Relaxed structures from a DFT study of COOH adsorbed on Ir(211) precovered with 1.6 (Cp) per nm²

They can include metastable forms and reference structures, such as a clean host or a free molecule. Learned potentials proposed many of the starting structures, and made any amorphous part.

A slab (C16H16Ir120O2), relaxed in rev-vdW-DF2 with the first 60 atoms held:
154
Lattice="13.643 0 0 -2.7286 13.3674 0 0 0 25" pbc="T T F"
Ir 6.822 0 6
Ir -0.273 1.337 6
Ir 6.276 2.674 6
Ir -0.819 4.01 6
Ir 5.73 5.347 6
Ir -1.364 6.684 6
Ir 5.184 8.02 6
Ir -1.91 9.357 6
Ir 4.639 10.694 6
Ir -2.456 12.031 6
Ir 2.183 0.446 6.788
Ir 8.732 1.782 6.788
Ir 1.637 3.119 6.788
Ir 8.186 4.456 6.788
Ir 1.091 5.792 6.788
Ir 7.64 7.129 6.788
Ir 0.546 8.466 6.788
Ir 7.094 9.803 6.788
Ir 0 11.139 6.788
Ir 6.549 12.476 6.788
Ir 11.187 0.891 7.575
Ir 4.093 2.228 7.575
Ir 10.642 3.565 7.575
Ir 3.547 4.901 7.575
Ir 10.096 6.238 7.575
Ir 3.002 7.575 7.575
Ir 9.55 8.912 7.575
Ir 2.456 10.248 7.575
Ir 9.004 11.585 7.575
Ir 1.91 12.922 7.575
Ir 0 0 8.363
Ir 6.549 1.337 8.363
Ir -0.546 2.674 8.363
Ir 6.003 4.01 8.363
Ir -1.091 5.347 8.363
Ir 5.457 6.684 8.363
Ir -1.637 8.02 8.363
Ir 4.912 9.357 8.363
Ir -2.183 10.694 8.363
Ir 4.366 12.031 8.363
Ir 9.004 0.446 9.151
Ir 1.91 1.782 9.151
Ir 8.459 3.119 9.151
Ir 1.364 4.456 9.151
Ir 7.913 5.792 9.151
Ir 0.819 7.129 9.151
Ir 7.367 8.466 9.151
Ir 0.273 9.803 9.151
Ir 6.822 11.139 9.151
Ir -0.273 12.476 9.151
Ir 4.366 0.891 9.938
Ir 10.914 2.228 9.938
Ir 3.82 3.565 9.938
Ir 10.369 4.901 9.938
Ir 3.274 6.238 9.938
Ir 9.823 7.575 9.938
Ir 2.729 8.912 9.938
Ir 9.277 10.248 9.938
Ir 2.183 11.585 9.938
Ir 8.732 12.922 9.938
Ir 6.797 0 10.722
Ir 13.349 1.332 10.732
Ir 6.25 2.662 10.73
Ir 12.801 3.998 10.723
Ir 5.703 5.344 10.719
Ir 12.25 6.675 10.716
Ir 5.16 8.016 10.719
Ir 11.705 9.354 10.716
Ir 4.616 10.694 10.722
Ir 11.161 12.035 10.724
Ir 2.164 0.453 11.477
Ir 8.713 1.767 11.475
Ir 1.619 3.103 11.479
Ir 8.164 4.446 11.452
Ir 1.058 5.777 11.458
Ir 7.611 7.125 11.452
Ir 0.518 8.46 11.457
Ir 7.072 9.807 11.46
Ir -0.027 11.143 11.456
Ir 6.523 12.479 11.484
Ir 11.191 0.883 12.288
Ir 4.096 2.224 12.289
Ir 10.655 3.553 12.284
Ir 3.557 4.891 12.282
Ir 10.086 6.265 12.29
Ir 3.006 7.574 12.252
Ir 9.549 8.917 12.274
Ir 2.463 10.255 12.264
Ir 9.013 11.587 12.32
Ir 1.923 12.92 12.323
Ir 0.011 0.001 13.141
Ir 6.555 1.341 13.132
Ir -0.542 2.669 13.127
Ir 5.998 4.01 13.122
Ir 12.543 5.348 13.139
Ir 5.45 6.673 13.15
Ir -1.629 8.02 13.097
Ir 4.904 9.349 13.135
Ir -2.182 10.698 13.106
Ir 4.366 12.035 13.121
Ir 8.415 3.147 13.756
Ir 1.322 4.49 13.766
Ir 7.886 5.788 13.772
Ir 0.783 7.121 13.776
Ir 7.312 8.443 13.753
Ir 0.238 9.79 13.771
Ir 6.795 11.103 13.767
Ir -0.289 12.436 13.763
Ir 8.944 0.441 13.903
Ir 1.852 1.777 13.91
Ir 10.266 4.878 14.492
Ir 3.164 6.259 14.501
Ir 2.115 11.551 14.536
Ir 4.291 0.859 14.559
Ir 10.82 2.254 14.562
Ir 3.725 3.595 14.558
Ir 9.787 7.524 14.633
Ir 2.645 8.89 14.561
Ir 9.232 10.198 14.561
Ir 8.643 12.891 14.562
C 9.12 0.501 16.085
C 2.06 1.81 16.094
H -1.479 8.536 16.171
C 11.082 8.6 16.274
C 3.16 0.832 16.387
C 9.757 1.826 16.386
C 2.674 3.148 16.386
C 2.736 9.69 16.366
C 10.341 9.878 16.362
C 7.473 12.872 16.372
H 8.115 0.301 16.476
H 1.058 1.601 16.49
O 2.447 10.92 16.544
C 8.896 8.042 16.646
C 8.95 9.529 16.595
C 11.437 0.191 16.659
C 4.382 1.545 16.657
C 11.159 1.639 16.662
H 9.171 2.675 16.739
C 4.08 2.987 16.657
H 2.074 3.988 16.739
C 10.239 7.525 16.719
H 10.834 10.796 16.688
H 7.228 11.867 16.712
H 0.23 13.186 16.741
H 8.007 7.486 16.937
H 10.562 6.562 17.11
H 5.25 1.122 17.164
H 11.796 2.36 17.176
H 4.71 3.72 17.162
H 3.326 8.124 17.192
H 8.239 10.132 17.161
H 9.559 13.125 17.189
O 3.127 9.041 17.477

A slab (C16H16Ir120O2), relaxed in rev-vdW-DF2 with the first 60 atoms held:
154
Lattice="13.643 0 0 -2.7286 13.3674 0 0 0 25" pbc="T T F"
Ir 6.822 0 6
Ir -0.273 1.337 6
Ir 6.276 2.674 6
Ir -0.819 4.01 6
Ir 5.73 5.347 6
Ir -1.364 6.684 6
Ir 5.184 8.02 6
Ir -1.91 9.357 6
Ir 4.639 10.694 6
Ir -2.456 12.031 6
Ir 2.183 0.446 6.788
Ir 8.732 1.782 6.788
Ir 1.637 3.119 6.788
Ir 8.186 4.456 6.788
Ir 1.091 5.792 6.788
Ir 7.64 7.129 6.788
Ir 0.546 8.466 6.788
Ir 7.094 9.803 6.788
Ir 0 11.139 6.788
Ir 6.549 12.476 6.788
Ir 11.187 0.891 7.575
Ir 4.093 2.228 7.575
Ir 10.642 3.565 7.575
Ir 3.547 4.901 7.575
Ir 10.096 6.238 7.575
Ir 3.002 7.575 7.575
Ir 9.55 8.912 7.575
Ir 2.456 10.248 7.575
Ir 9.004 11.585 7.575
Ir 1.91 12.922 7.575
Ir 0 0 8.363
Ir 6.549 1.337 8.363
Ir -0.546 2.674 8.363
Ir 6.003 4.01 8.363
Ir -1.091 5.347 8.363
Ir 5.457 6.684 8.363
Ir -1.637 8.02 8.363
Ir 4.912 9.357 8.363
Ir -2.183 10.694 8.363
Ir 4.366 12.031 8.363
Ir 9.004 0.446 9.151
Ir 1.91 1.782 9.151
Ir 8.459 3.119 9.151
Ir 1.364 4.456 9.151
Ir 7.913 5.792 9.151
Ir 0.819 7.129 9.151
Ir 7.367 8.466 9.151
Ir 0.273 9.803 9.151
Ir 6.822 11.139 9.151
Ir -0.273 12.476 9.151
Ir 4.366 0.891 9.938
Ir 10.914 2.228 9.938
Ir 3.82 3.565 9.938
Ir 10.369 4.901 9.938
Ir 3.274 6.238 9.938
Ir 9.823 7.575 9.938
Ir 2.729 8.912 9.938
Ir 9.277 10.248 9.938
Ir 2.183 11.585 9.938
Ir 8.732 12.922 9.938
Ir 6.797 0 10.722
Ir 13.349 1.332 10.732
Ir 6.25 2.662 10.73
Ir 12.801 3.999 10.723
Ir 5.703 5.344 10.719
Ir 12.25 6.675 10.716
Ir 5.16 8.016 10.719
Ir 11.706 9.354 10.716
Ir 4.616 10.694 10.722
Ir 11.161 12.034 10.724
Ir 2.164 0.453 11.477
Ir 8.714 1.767 11.475
Ir 1.619 3.103 11.479
Ir 8.164 4.446 11.452
Ir 1.058 5.777 11.458
Ir 7.611 7.125 11.452
Ir 0.518 8.46 11.457
Ir 7.072 9.807 11.46
Ir -0.027 11.143 11.457
Ir 6.523 12.479 11.483
Ir 11.191 0.883 12.288
Ir 4.096 2.224 12.289
Ir 10.655 3.553 12.284
Ir 3.557 4.891 12.282
Ir 10.086 6.265 12.291
Ir 3.006 7.575 12.252
Ir 9.549 8.917 12.274
Ir 2.463 10.255 12.265
Ir 9.013 11.586 12.321
Ir 1.923 12.92 12.323
Ir 0.011 0.001 13.141
Ir 6.555 1.341 13.132
Ir -0.542 2.669 13.127
Ir 5.998 4.01 13.122
Ir 12.543 5.348 13.139
Ir 5.45 6.673 13.149
Ir -1.63 8.019 13.098
Ir 4.904 9.349 13.135
Ir -2.181 10.698 13.107
Ir 4.366 12.035 13.121
Ir 8.415 3.147 13.756
Ir 1.322 4.49 13.766
Ir 7.885 5.786 13.772
Ir 0.783 7.121 13.776
Ir 7.312 8.444 13.753
Ir 0.238 9.79 13.771
Ir 6.796 11.103 13.768
Ir -0.289 12.436 13.763
Ir 8.944 0.441 13.903
Ir 1.852 1.777 13.909
Ir 10.266 4.878 14.492
Ir 3.164 6.259 14.501
Ir 2.115 11.551 14.536
Ir 4.29 0.859 14.559
Ir 10.82 2.253 14.563
Ir 3.725 3.595 14.558
Ir 9.784 7.524 14.634
Ir 2.644 8.89 14.561
Ir 9.236 10.198 14.561
Ir 8.643 12.89 14.562
C 9.12 0.5 16.084
C 2.059 1.811 16.094
H -1.49 8.487 16.182
C 11.072 8.57 16.276
C 3.159 0.832 16.387
C 9.755 1.825 16.386
C 2.674 3.149 16.386
C 2.728 9.688 16.368
C 10.352 9.861 16.36
C 7.473 12.872 16.372
H 8.114 0.3 16.476
H 1.056 1.603 16.49
O 2.441 10.919 16.545
C 8.877 8.052 16.646
C 8.956 9.538 16.594
C 11.437 0.192 16.659
C 4.381 1.546 16.657
C 11.157 1.64 16.663
H 9.168 2.674 16.737
C 4.08 2.988 16.658
H 2.074 3.989 16.739
C 10.208 7.511 16.724
H 10.86 10.773 16.681
H 7.229 11.867 16.713
H 0.228 13.188 16.741
H 7.975 7.51 16.927
H 10.512 6.543 17.12
H 5.249 1.122 17.164
H 11.793 2.362 17.177
H 4.709 3.72 17.163
H 3.307 8.12 17.194
H 8.258 10.152 17.165
H 9.559 13.127 17.189
O 3.11 9.037 17.48

A slab (C16H16Ir120O2), relaxed in rev-vdW-DF2 with the first 60 atoms held:
154
Lattice="13.643 0 0 -2.7286 13.3674 0 0 0 25" pbc="T T F"
Ir 6.822 0 6
Ir -0.273 1.337 6
Ir 6.276 2.674 6
Ir -0.819 4.01 6
Ir 5.73 5.347 6
Ir -1.364 6.684 6
Ir 5.184 8.02 6
Ir -1.91 9.357 6
Ir 4.639 10.694 6
Ir -2.456 12.031 6
Ir 2.183 0.446 6.788
Ir 8.732 1.782 6.788
Ir 1.637 3.119 6.788
Ir 8.186 4.456 6.788
Ir 1.091 5.792 6.788
Ir 7.64 7.129 6.788
Ir 0.546 8.466 6.788
Ir 7.094 9.803 6.788
Ir 0 11.139 6.788
Ir 6.549 12.476 6.788
Ir 11.187 0.891 7.575
Ir 4.093 2.228 7.575
Ir 10.642 3.565 7.575
Ir 3.547 4.901 7.575
Ir 10.096 6.238 7.575
Ir 3.002 7.575 7.575
Ir 9.55 8.912 7.575
Ir 2.456 10.248 7.575
Ir 9.004 11.585 7.575
Ir 1.91 12.922 7.575
Ir 0 0 8.363
Ir 6.549 1.337 8.363
Ir -0.546 2.674 8.363
Ir 6.003 4.01 8.363
Ir -1.091 5.347 8.363
Ir 5.457 6.684 8.363
Ir -1.637 8.02 8.363
Ir 4.912 9.357 8.363
Ir -2.183 10.694 8.363
Ir 4.366 12.031 8.363
Ir 9.004 0.446 9.151
Ir 1.91 1.782 9.151
Ir 8.459 3.119 9.151
Ir 1.364 4.456 9.151
Ir 7.913 5.792 9.151
Ir 0.819 7.129 9.151
Ir 7.367 8.466 9.151
Ir 0.273 9.803 9.151
Ir 6.822 11.139 9.151
Ir -0.273 12.476 9.151
Ir 4.366 0.891 9.938
Ir 10.914 2.228 9.938
Ir 3.82 3.565 9.938
Ir 10.369 4.901 9.938
Ir 3.274 6.238 9.938
Ir 9.823 7.575 9.938
Ir 2.729 8.912 9.938
Ir 9.277 10.248 9.938
Ir 2.183 11.585 9.938
Ir 8.732 12.922 9.938
Ir 13.341 1.341 10.723
Ir 6.25 2.674 10.724
Ir 12.804 4.008 10.722
Ir 5.708 5.343 10.728
Ir 12.253 6.675 10.732
Ir 5.162 8.012 10.729
Ir 11.708 9.347 10.717
Ir 4.615 10.689 10.717
Ir 11.16 12.021 10.715
Ir 4.061 13.365 10.715
Ir 2.151 0.447 11.457
Ir 8.703 1.783 11.456
Ir 1.606 3.128 11.48
Ir 8.164 4.464 11.474
Ir 1.073 5.779 11.479
Ir 7.625 7.118 11.479
Ir 0.528 8.449 11.454
Ir 7.073 9.79 11.459
Ir -0.029 11.128 11.453
Ir 6.521 12.468 11.454
Ir 11.193 0.863 12.292
Ir 4.101 2.245 12.281
Ir 10.65 3.585 12.282
Ir 3.546 4.913 12.29
Ir 10.094 6.247 12.288
Ir 3.015 7.566 12.3
Ir 9.555 8.913 12.32
Ir 2.46 10.242 12.264
Ir 9.006 11.582 12.273
Ir 1.915 12.902 12.284
Ir 6.536 1.338 13.132
Ir 13.091 2.677 13.146
Ir 6.002 4.015 13.127
Ir -1.09 5.35 13.13
Ir 5.462 6.684 13.128
Ir -1.633 8.026 13.142
Ir 4.907 9.361 13.133
Ir -2.179 10.692 13.108
Ir 4.359 12.038 13.13
Ir -2.721 13.363 13.096
Ir 8.976 0.442 13.773
Ir 1.887 1.744 13.759
Ir 8.426 3.079 13.757
Ir 0.776 7.15 13.762
Ir 7.327 8.49 13.766
Ir 0.229 9.806 13.773
Ir 6.765 11.144 13.753
Ir -0.29 12.465 13.773
Ir 1.307 4.442 13.908
Ir 7.852 5.772 13.906
Ir 4.27 0.853 14.498
Ir 10.805 2.211 14.491
Ir 2.107 11.608 14.541
Ir 3.744 3.507 14.561
Ir 10.292 4.841 14.564
Ir 3.181 6.25 14.559
Ir 9.728 7.569 14.559
Ir 2.64 8.936 14.554
Ir 9.216 10.278 14.56
Ir 8.676 12.956 14.634
C 1.506 4.484 16.094
C 8.042 5.793 16.084
H -2.409 12.981 16.183
C 10.268 12.488 16.28
C 2.604 3.503 16.387
C 9.147 4.824 16.387
C 2.124 5.819 16.386
C 8.646 7.134 16.37
C 2.691 9.698 16.371
C 10.105 11.019 16.363
H 0.503 4.276 16.485
H 7.041 5.58 16.481
O 2.437 10.941 16.549
C 8.691 10.777 16.592
C 8.043 12.116 16.644
H 2.391 2.494 16.743
H 8.94 3.814 16.743
C 3.828 4.213 16.66
C 10.363 5.547 16.662
C 3.529 5.656 16.66
H 1.535 6.669 16.731
C 10.052 6.988 16.657
H 8.027 7.965 16.707
H 10.927 10.375 16.684
C 9.061 13.13 16.725
H 7.001 12.267 16.925
H 11.693 0.773 17.118
H 4.695 3.789 17.166
H 11.233 5.137 17.176
H 4.149 6.397 17.164
H 10.669 7.721 17.179
H 8.285 9.939 17.16
O 3.01 9.003 17.483
H 2.978 9.633 18.237
